Simulation summary

Within r²SCAN+rVV10//rev-vdW-DF2, the sublimation Li2(hmds)2(C4H10O)2(s) → Li2(hmds)2(C4H10O)2(g) (C4H10O has SMILES CCOCC) (molecular solid, P-4n2, 2 f.u. per primitive cell) (remark: the same calculation in rev-vdW-DF2 missed its lab check on differences between like compounds) is found to have a sublimation enthalpy at 298 K of 150.0 kJ/mol. solid Os(C6H8)(C6H6) (C6H8 has SMILES C1=CCCC=C1) (molecular crystal, space group P212121, 4 formula units per primitive cell, hypothetical packing copied from the Ru analogue) was studied in PBE0-D4//rev-vdW-DF2 (remark: the same calculation in rev-vdW-DF2 missed its lab check on differences between like compounds), where its sublimation enthalpy at 298 K equals 87.2 kJ/mol.